gaseous TiCl4(PH3), name: tetrachloro(phosphine)titanium / ωB97M-V//ωB97X-D3(BJ) / Ti 3d component of the MO hosting the attached electron after dissociation of the anion 72 % / Cl 3p component of the MO hosting the attached electron after dissociation of the anion 19 % / contribution from outside the free atoms' occupied shells to the added electron's orbital in the fragmented anion 8 % / r.m.s. radius of the captured electron's orbital in the anion after dissociation 1.3 angstrom